First-principles data

With MACE-MPA-0 (machine-learned potential), we obtain for Co3PtNi2 in P3m1 an elastic stiffness constant C44 of 90.16 GPa, a Poisson's ratio from the Hill-averaged bulk and shear moduli of 0.284, a polycrystalline P-wave velocity of 5.519 km/s, a polycrystalline shear wave velocity of 3.029 km/s and a Debye temperature derived from elastic moduli of 438.3 K.
Calculations on cobalt cyanamide (CoCN2) in P63/mmc with PET-OMat-S (machine-learned potential) yield an elastic stiffness constant C44 of 37.05 GPa, a Poisson's ratio from the Hill-averaged bulk and shear moduli of 0.338, a polycrystalline P-wave velocity of 7.156 km/s, a polycrystalline shear wave velocity of 3.542 km/s and a Debye temperature derived from elastic moduli of 567.2 K.
With LDA, we obtain for BaMgO2 in P4/mmm an elastic stiffness constant C44 of 51.45 GPa, a Poisson's ratio from the Hill-averaged bulk and shear moduli of 0.282, a polycrystalline P-wave velocity of 5.812 km/s, a polycrystalline shear wave velocity of 3.201 km/s and a Debye temperature derived from elastic moduli of 422.0 K.
Calculations on Zr3Rh2PdAl3 in P-62m with PET-OMat-S (machine-learned potential) yield an elastic stiffness constant C44 of 78.09 GPa, a Poisson's ratio from the Hill-averaged bulk and shear moduli of 0.339, a polycrystalline P-wave velocity of 5.336 km/s, a polycrystalline shear wave velocity of 2.634 km/s and a Debye temperature derived from elastic moduli of 338.9 K.